Calculated properties

When Cs₂SrV₃F₁₂ (C2/m) is calculated with r2SCAN+U, the T_ord (mean field) is 183 K, the Curie-Weiss temperature θCW is 183 K and the total magnon bandwidth W_mag is 106 meV.
We ran DFT-r2SCAN on Zr2Co2Pd (P4/mbm) and found that its ρλ figure of merit along the worst transport axis is 21.0 ×10⁻¹⁶ Ω m².
We ran DFT-r2SCAN on BaLaCdNbO₆ (P1) and found that its electron effective mass for density of states calculations is 3.5 m₀, its Nc at 300 K is 1.6e+20 cm⁻³, its E_CB2 − E_CB1 is 0.22 eV, its hole mass is 1.2 m₀, its hole DOS mass mdh is 2.2 m₀ and its hole effective density of states (Nv) at 300 K is 7.9e+19 cm⁻³.
We ran r2SCAN+U+rVV10 shifted to the HSE06 gap on Mo2O5 (Pmmn) and found that its long-wavelength refractive index is 2.45, its optical dielectric constant is 6.00, its optical constant n at 589 nm is 2.75, its birefringence in the long-wavelength limit is 0.179, its 589 nm birefringence is 0.449 and its direct absorption onset at α = 1 μm⁻¹ is 1.86 eV.
When HfFeRuSn (F-43m) is calculated with DFT-r2SCAN, the enthalpy of formation is -0.34 eV per atom.
We ran r2SCAN+rVV10 on Ag₃(AsF₆)I₂ (C2/m) and found that its enthalpy of formation is -1.50 eV per atom.
When Sc(OH)I₂·5H₂O (P1̄) is calculated with r2SCAN+rVV10, the average electron effective mass is 12.00 m₀.
We ran DFT-r2SCAN on Ba₂Ga₃Si (Fmmm) and found that its Fermi-level density of states is 0.40 per eV per atom.
We ran DFT-r2SCAN on NaAcFeH₆ (P3m1) and found that its V/N is 10.4 A^3/atom.
We ran DFT-r2SCAN on YBSe₃ (P2₁/c) and found that its energy above the ground-state hull is 80 meV atom⁻¹, its crystal binding energy relative to isolated atoms is 4.70 eV per atom and its theoretical density is 4.99 g/cm3.
When BaSrInNbO₆ (F4̄3m) is calculated with DFT-r2SCAN, the enthalpy of formation is -2.88 eV per atom.
When Sr₅Mn₅O₁₃ (P4/m) is calculated with r2SCAN+U, the shear modulus is 86.5 GPa, the Young's modulus (Y) is 213 GPa, the Poisson's ratio (μ) is 0.23, the theoretical density is 5.40 g/cm3, the bulk modulus B is 133 GPa and the Ranganathan–Ostoja-Starzewski anisotropy index is 0.14.
We ran DFT-r2SCAN on La₃Ag₄Ga₄ (Immm) and found that its free-carrier plasma frequency is 3.70 eV, its √⟨v_F²⟩ is 4.25 ×10⁵ m/s, its ρ0λ product is 16.2 ×10⁻¹⁶ Ω m², its smallest principal plasma frequency is 2.89 eV, its ħω_p (max) is 4.69 eV and its product of resistivity and electron mean free path along the most favourable axis is 9.90 ×10⁻¹⁶ Ω m².
When TiNb₂In₂ (R3̄m) is calculated with DFT-r2SCAN, the total magnon bandwidth W_mag is 182 meV.
We ran DFT-r2SCAN on PdAu3In (Cmcm) and found that its stiffness coefficient c11 is 179 GPa, its stiffness coefficient c12 is 114 GPa, its stiffness coefficient c13 is 139 GPa, its stiffness coefficient c22 is 162 GPa, its stiffness coefficient c23 is 134 GPa and its stiffness coefficient c33 is 168 GPa.
We ran DFT-r2SCAN on Ba₄LaMg₅ (P4/mmm) and found that its barium 5p occupation number per atom is 6.0, its occupied Ba 5p band center relative to the Fermi level is -14.21 eV, its lanthanum 5d occupation number per atom is 2.9, its occupied La 5d band center relative to the Fermi level is -1.02 eV, its lanthanum 4f occupation number per atom is 0.1 and its occupied La 4f band center relative to the Fermi level is -0.49 eV.
When Pr₃Os (Pnma) is calculated with DFT-r2SCAN, the volume-specific absorption cross-section σ_abs/V of a small sphere in H₂O (400–700 nm) is 13 μm²/μm³ and the volume-specific absorption cross-section σ_abs/V of a small sphere in H₂O (700–1350 nm) is 4.8 μm²/μm³.
We ran DFT-r2SCAN on Hf2Zr2N3 (C2/m) and found that its imaginary part of the interband dielectric function at 0.5 eV is 36, its imaginary part of the interband dielectric function at 0.75 eV is 43, its imaginary part of the interband dielectric function at 1 eV is 35, its imaginary part of the interband dielectric function at 1.25 eV is 31, its imaginary part of the interband dielectric function at 1.5 eV is 27 and its imaginary part of the interband dielectric function at 2 eV is 24.
We ran DFT-r2SCAN on Li5URh6 (Cmmm) and found that its unscreened Drude plasma energy is 4.84 eV, its smallest principal value of unscreened ħω_p is 4.77 eV, its ħω of the lowest plasmon is 10.50 eV, its plasmonic FOM (−Re ε/Im ε) at 633 nm is 0.13, its solar absorptance of an opaque sample is 37 % and its visible light transmittance of a 10 nm film is 20 %.
We ran r2SCAN+rVV10 on Cs₃LaPm₂S₆ (C2/m) and found that its b-axis hole mass mh,b is 0.94 m₀, its effective mass of holes in the a direction is 0.94 m₀ and its hole effective mass mh* normal to the (001) plane is 3.7 m₀.
We ran DFT-r2SCAN on LaZrAs2 (R-3m) and found that its imaginary part of the interband dielectric function at 0.5 eV is 13, its imaginary part of the interband dielectric function at 0.75 eV is 8.2, its imaginary part of the interband dielectric function at 1 eV is 8.1, its imaginary part of the interband dielectric function at 1.25 eV is 6.2, its imaginary part of the interband dielectric function at 1.5 eV is 5.8 and its imaginary part of the interband dielectric function at 2 eV is 9.4.
When Na₂MnSiO₄ (Pc) is calculated with r2SCAN+U shifted to the HSE06 gap, the direct absorption onset at α = 1 μm⁻¹ is 4.30 eV, the theoretical absorption onset relative to the band gap is 0.28 eV, the direct absorption onset at α = 10 μm⁻¹ is 6.62 eV, the α at 589 nm (direct transitions only) is 0.00 per μm and the ideal solar cell efficiency for a 0.5 μm thick absorber with direct absorption only is 0.0 %.
When Ca₂InBi₂ (P6₃/mmc) is calculated with r2SCAN+rVV10, the L* (CIELAB colour) is 74, the colour parameter a* is 2, the b* (CIELAB color) is 4 and the colour coordinate C* (CIELAB) is 5.
We ran DFT-r2SCAN on ordered CaZr₀.₂₅Ti₀.₇₅SiO₅ (P1̄) and found that its mean Bader basin volume V_Bader of Ca is 12.0 Å3, its mean Bader basin volume V_Bader of Zr is 9.8 Å3, its mean Bader basin volume V_Bader of Ti is 6.8 Å3, its mean Bader basin volume V_Bader of Si is 2.8 Å3 and its mean Bader basin volume V_Bader of O is 14.4 Å3.